Calculated properties

At the ωB97M-V//ωB97X-D3(BJ) level, the gas-phase dissociative electron attachment e⁻ + CrCp(CO)(NO) → CrCp(CO) + NO⁻ (remark: not checked against measurements; spin-contaminated) shows a thermochemical threshold energy at 0 K of 1.65 eV.

At the r²SCAN-D4//ωB97X-D3(BJ) level, the gas-phase dissociative ionization e⁻ + Ti(OMe)3(OSiMe3) → Ti(OMe)3 + OSiMe3⁺ (rearranged) + 2 e⁻ (remark: not checked against measurements) shows a thermochemical threshold energy at 0 K of 11.02 eV.

According to r²SCAN-D4//ωB97X-D3(BJ), the gas-phase dissociative electron attachment e⁻ + GeMe3(dmp) → GeMe3 + dmp⁻ (dmp: 3-dimethylaminopropyl) (remark: not checked against measurements) has a thermochemical threshold energy at 0 K of 3.16 eV.

At the r²SCAN-D4//ωB97X-D3(BJ) level, the gas-phase dissociative ionization e⁻ + Pt(MeCp)Me2(NH2) → Pt(MeCp)Me(NH2)⁺ + CH3 + 2 e⁻ (remark: not checked against measurements) shows a thermochemical threshold energy at 0 K of 7.83 eV.

According to ωB97M-V//ωB97X-D3(BJ), the gas-phase dissociative electron attachment e⁻ + TiCl3(Me-amd) → TiCl2(Me-amd)⁻ + Cl (Me-amd: N,N'-dimethylacetamidinato) (remark: not checked against measurements; far from the other functionals) has a thermochemical threshold energy at 0 K of 2.31 eV.

According to ωB97M-V//ωB97X-D3(BJ), the gas-phase dissociative ionization e⁻ + SbCl2(OtBu) → SbCl(OtBu) + Cl⁺ + 2 e⁻ (remark: not checked against measurements) has a thermochemical threshold energy at 0 K of 16.48 eV.

At the CCSD(T)//ωB97X-D3(BJ) level, the gas-phase dissociative ionization e⁻ + Hf(NH2)3(NMe2) → Hf(NH2)2(NMe2) + NH2⁺ + 2 e⁻ (remark: not checked against measurements) shows a thermochemical threshold energy at 0 K of 15.66 eV.

At the r²SCAN-D4//ωB97X-D3(BJ) level, the gas-phase dissociative ionization e⁻ + HfEt(NMe2)3 → HfEt(NMe2)2 + NMe2⁺ (rearranged) + 2 e⁻ (remark: not checked against measurements) shows a thermochemical threshold energy at 0 K of 9.94 eV.

According to B2GP-PLYP-D3(BJ)//ωB97X-D3(BJ), the gas-phase dissociative ionization e⁻ + HfCl3(hmds) → HfCl2(hmds) + Cl⁺ + 2 e⁻ (hmds: bis(trimethylsilyl)amido) (remark: not checked against measurements) has a thermochemical threshold energy at 0 K of 18.20 eV.

According to B2GP-PLYP-D3(BJ)//ωB97X-D3(BJ), the gas-phase dissociative electron attachment e⁻ + MnCp(CO)(PH3) → MnCp(PH3)⁻ (as loosely held pieces) + CO (remark: not checked against measurements; a ground state's spin is unsure; spin-contaminated) has a thermochemical threshold energy at 0 K of 0.19 eV.

At the CCSD(T)//ωB97X-D3(BJ) level, the gas-phase dissociative ionization e⁻ + ZnMe(SiMe3) → Zn(SiMe3) + CH3⁺ + 2 e⁻ (remark: not checked against measurements) shows a thermochemical threshold energy at 0 K of 12.85 eV.

At the CCSD(T)//ωB97X-D3(BJ) level, the gas-phase dissociative electron attachment e⁻ + BMe2(dmp) → BMe(dmp) + CH3⁻ (dmp: 3-dimethylaminopropyl) (remark: not checked against measurements) shows a thermochemical threshold energy at 0 K of 4.00 eV.

At the r²SCAN-D4//ωB97X-D3(BJ) level, the gas-phase dissociative electron attachment e⁻ + SePh2 → SePh⁻ + Ph (remark: not checked against measurements) shows a thermochemical threshold energy at 0 K of 0.64 eV.

At the CCSD(T)//ωB97X-D3(BJ) level, the gas-phase dissociative ionization e⁻ + Ta(NEt)Cl3 → TaCl3⁺ + NEt + 2 e⁻ (remark: not checked against measurements) shows a thermochemical threshold energy at 0 K of 13.89 eV.

According to ωB97M-V//ωB97X-D3(BJ), the gas-phase dissociative ionization e⁻ + Hf(vinyl)(NMe2)3 → Hf(vinyl)(NMe2)2 + NMe2⁺ (rearranged) + 2 e⁻ (remark: not checked against measurements) has a thermochemical threshold energy at 0 K of 9.96 eV.

At the CCSD(T)//ωB97X-D3(BJ) level, the gas-phase electron–NbCl5(OH2) collision process yielding the NbCl4(OH2)⁺ fragment ion, a neutral Cl atom and 2 free electrons (remark: not checked against measurements) shows a thermochemical threshold energy at 0 K of 10.33 eV.

At the r²SCAN-D4//ωB97X-D3(BJ) level, the gas-phase dissociative ionization e⁻ + ZrCl(NMe2) → ZrCl + NMe2⁺ (rearranged) + 2 e⁻ (remark: not checked against measurements; a ground state's spin is unsure) shows a thermochemical threshold energy at 0 K of 9.82 eV.

According to r²SCAN-D4//ωB97X-D3(BJ), the gas-phase dissociative electron attachment e⁻ + CoCp(PMe3) → CoCp⁻ + PMe3 (remark: not checked against measurements; a structure keeps a stray imaginary mode) has a thermochemical threshold energy at 0 K of 1.30 eV.

At the r²SCAN-D4//ωB97X-D3(BJ) level, the gas-phase dissociative electron attachment e⁻ + MgCpPh → MgPh + Cp⁻ (remark: not checked against measurements) shows a thermochemical threshold energy at 0 K of 1.77 eV.

According to ωB97M-V//ωB97X-D3(BJ), the gas-phase dissociative electron attachment e⁻ + ScH(NMe2)2 → Sc(NMe2)2 + H⁻ (remark: not checked against measurements) has a thermochemical threshold energy at 0 K of 2.52 eV.

At the ωB97M-V//ωB97X-D3(BJ) level, the gas-phase dissociative electron attachment e⁻ + AsMe2(NiPr2) → AsMe2⁻ + NiPr2 (remark: not checked against measurements) shows a thermochemical threshold energy at 0 K of 1.72 eV.

According to PBE0-D3(BJ)//ωB97X-D3(BJ), the gas-phase dissociative electron attachment e⁻ + Co(CO)(NO)(py) → Co(CO)(py)⁻ + NO (py: pyridine) (remark: not checked against measurements; a ground state's spin is unsure) has a thermochemical threshold energy at 0 K of 1.01 eV.

At the CCSD(T)//ωB97X-D3(BJ) level, the gas-phase dissociative ionization e⁻ + SePhCl → SeCl + Ph⁺ + 2 e⁻ (remark: not checked against measurements) shows a thermochemical threshold energy at 0 K of 11.38 eV.

At the CCSD(T)//ωB97X-D3(BJ) level, the gas-phase ion-pair formation e⁻ + AlMe2(NHtBu) → AlMe(NHtBu)⁺ + CH3⁻ + e⁻ (remark: not checked against measurements) shows a thermochemical threshold energy at 0 K of 9.40 eV.

At the B2GP-PLYP-D3(BJ)//ωB97X-D3(BJ) level, the gas-phase dissociative electron attachment e⁻ + Te(OH)(OtBu) → Te(OH)⁻ + OtBu (remark: not checked against measurements) shows a thermochemical threshold energy at 0 K of 0.77 eV.

According to ωB97M-V//ωB97X-D3(BJ), the gas-phase dissociative ionization e⁻ + TiH(iPr)3 → TiH(iPr)2 + iPr⁺ + 2 e⁻ (remark: not checked against measurements) has a thermochemical threshold energy at 0 K of 9.49 eV.

According to ωB97M-V//ωB97X-D3(BJ), the gas-phase ion-pair formation e⁻ + YEt2(NH2) → YEt2⁺ + NH2⁻ + e⁻ (remark: not checked against measurements) has a thermochemical threshold energy at 0 K of 8.75 eV.

At the r²SCAN-D4//ωB97X-D3(BJ) level, the gas-phase dissociative ionization e⁻ + FeCpEt(CO)2 → FeCp(CO)2⁺ + C2H5 + 2 e⁻ (remark: not checked against measurements) shows a thermochemical threshold energy at 0 K of 9.02 eV.

At the B2GP-PLYP-D3(BJ)//ωB97X-D3(BJ) level, the gas-phase dissociative electron attachment e⁻ + Sc(iPr)Cl2 → Sc(iPr)Cl⁻ (rearranged) + Cl (remark: not checked against measurements) shows a thermochemical threshold energy at 0 K of 4.49 eV.

According to r²SCAN-D4//ωB97X-D3(BJ), the gas-phase dissociative ionization e⁻ + AsMe2(OSiMe3) → AsMe2 + OSiMe3⁺ (rearranged) + 2 e⁻ (remark: not checked against measurements) has a thermochemical threshold energy at 0 K of 9.68 eV.

At the CCSD(T)//ωB97X-D3(BJ) level, the gas-phase dissociative ionization e⁻ + SiCl3(OSiMe3) → SiCl3 + OSiMe3⁺ (rearranged) + 2 e⁻ (remark: not checked against measurements) shows a thermochemical threshold energy at 0 K of 12.02 eV.

According to CCSD(T)//ωB97X-D3(BJ), the gas-phase dissociative ionization e⁻ + ZrF3(NMe2) → ZrF3⁺ + NMe2 + 2 e⁻ (remark: not checked against measurements) has a thermochemical threshold energy at 0 K of 11.90 eV.